First-principles data

With MACE-MPA-0 (machine-learned potential), we obtain for the (10-10) surface of AlInO3 (P63/mmc) (11.4 Å film) a surface energy of 0.9 J/m2. Calculations on the (001) surface of ZnSnO3 (C2/m) (11.6 Å film) with rigid-ion Morse (force field) yield a surface energy of 1.1 J/m2. Calculations on a PtPdSi(10-10) slab (P-62m, No. 189) (thickness t = 16.8 Å) with PET-OMat-S (machine-learned potential) yield a surface energy of 1.5 J/m2. With PET-OMat-S (machine-learned potential), we obtain for a GeSiN2O(010) slab (Cm, No. 8) (thickness t = 6.0 Å) a surface energy of 1.8 J/m2. Calculations on a TiTaRe2(110) slab (Fm-3m, No. 225) (thickness t = 6.7 Å) with PET-MAD-S 1.6 (machine-learned potential) yield a surface energy of 3.4 J/m2. With MS2, we obtain for a GeSi4C(010) slab (Imm2, No. 44) (thickness t = 7.3 Å) (remark: doubtful: it includes the strain energy of another functional's geometry) a surface energy of 1.5 J/m2. Calculations on a MnP(001) slab (Pnma, No. 62) (thickness t = 11.6 Å) with r²SCAN (remark: doubtful: it includes the strain energy of another functional's geometry) yield a surface energy of 2.4 J/m2. Calculations on a Pt2GeSi(100) slab (Pmn21, No. 31) (thickness t = 3.7 Å) with GGA-PBE yield a surface energy of 0.8 J/m2. With GGA-PBE, we obtain for the (10-10) surface of TiNbC2 (R-3m) (4.5 Å film) a surface energy of 3.9 J/m2. With PET-OMAD-S (machine-learned potential), we obtain for a cubic GaP(110) slab (thickness t = 9.6 Å) a surface energy of 0.9 J/m2. When it is measured, the surface energy is 0.94 J/m² ((110) face, fracture energy, fracture experiments). Calculations on an IrNiGaBi(010) slab (Pmn21, No. 31) (thickness t = 10.5 Å) with GGA-PBEsol yield a surface energy of 1.5 J/m2. Calculations on the (110) surface of NbMo (Pm-3m) (9.1 Å film) with PET-OMat-S (machine-learned potential) yield a surface energy of 2.5 J/m2. With EAM (force field), we obtain for a face-centered cubic Au(111) slab (thickness t = 7.1 Å) a surface energy of 1.2 J/m2. In experiments on Au (Fm-3m), the mean surface energy is 1.41 J/m² (near melting point). Calculations on an In5P3Sb2(100) slab (I-4m2, No. 119) (thickness t = 4.3 Å) with PBE+D3 (remark: doubtful: it includes the strain energy of another functional's geometry) yield a surface energy of 0.6 J/m2. Calculations on an AlCu(11-20) slab (P-6m2, No. 187) (thickness t = 7.0 Å) with GGA-PBE yield a surface energy of 1.1 J/m2. Calculations on an In2SeS(100) slab (Pmn21, No. 31) (thickness t = 4.1 Å) with PET-OMat-S+D3(BJ) (machine-learned potential) yield a surface energy of 0.3 J/m2. Calculations on the (010) surface of Pb3GeSn2 (Imm2) (7.0 Å film) with r²SCAN (remark: doubtful: it includes the strain energy of another functional's geometry) yield a surface energy of 0.5 J/m2. Calculations on a Cr(001) slab (Im-3m, No. 229) (thickness t = 4.2 Å) with vdW-DF2 (remark: doubtful: it includes the strain energy of another functional's geometry) yield a surface energy of 2.7 J/m2. Measurements on Cr (bcc, Im-3m) find a mean surface energy of 2.2 J/m². With PET-OMAD-S (machine-learned potential), we obtain for the (11-20) surface of MgSiN2 (P3m1) (9.3 Å film) a surface energy of 0.9 J/m2. Calculations on a TaWN2(100) slab (Imm2, No. 44) (thickness t = 4.4 Å) with MACE-MPA-0 (machine-learned potential) yield a surface energy of 2.2 J/m2. With GGA-PBEsol, we obtain for the (110) surface of Al2Ru (Fm-3m) (8.2 Å film) (remark: doubtful: it includes the strain energy of another functional's geometry) a surface energy of 1.7 J/m2. Calculations on a HfTiSi4(110) slab (F222, No. 22) (thickness t = 6.3 Å) with GGA-PBEsol yield a surface energy of 2.4 J/m2. With MACE-MPA-0 (machine-learned potential), we obtain for a Cu2NiSn(001) slab (Cmcm, No. 63) (thickness t = 4.3 Å) a surface energy of 0.9 J/m2. With PET-OMat-S (machine-learned potential), we obtain for a CsCl(110) slab (Pm-3m, No. 221) (thickness t = 11.2 Å) a surface energy of 0.1 J/m2. Calculations on the (100) surface of Ni2InSb (Pmn21) (7.6 Å film) with GGA-PBE yield a surface energy of 1.0 J/m2. Calculations on a D0c Pt3Al(101) slab (thickness t = 4.5 Å) with GGA-PBEsol yield a surface energy of 2.0 J/m2. With TPSS, we obtain for the (100) surface of Al3As2Sb (Imm2) (10.3 Å film) (remark: doubtful: it includes the strain energy of another functional's geometry) a surface energy of 0.6 J/m2. Calculations on a CoNiCuAl3(010) slab (Amm2, No. 38) (thickness t = 8.2 Å) with GGA-PBEsol yield a surface energy of 1.7 J/m2. With GGA-PBE, we obtain for an Al2NP(11-20) slab (R3m, No. 160) (thickness t = 6.9 Å) (remark: doubtful: it includes the strain energy of another functional's geometry) a surface energy of 0.5 J/m2. Calculations on a monoclinic NaOH(010) slab (thickness t = 15.2 Å) with PBE+D4 (remark: doubtful: it includes the strain energy of another functional's geometry) yield a surface energy of 0.5 J/m2. With MACE-MPA-0 (machine-learned potential), we obtain for a C38-type MnAlGe(100) slab (thickness t = 9.6 Å) a surface energy of 1.4 J/m2. With PBE+D3, we obtain for a Zn4S3Se(11-20) slab (P3m1, No. 156) (thickness t = 5.7 Å) (remark: doubtful: it includes the strain energy of another functional's geometry) a surface energy of 0.6 J/m2.